Simulation summary

| Formula | Symmetry | System | Functional | Result |
|---|---|---|---|---|
| Ga4Se3S | P3m1 | neutral Se-on-S antisite, 32-atom cell | HSE06@PBE | calculated widest DOS gap near the Fermi level E$_F$ 1.691 eV; calculated energy of the lowest unoccupied state relative to the highest occupied state 1.691 eV |
| hafnium molybdenum nitride HfMoN$_2$ | P$\bar{6}$m2 | - | PET-OMAD-S (machine-learned potential) | bulk modulus K 240 GPa |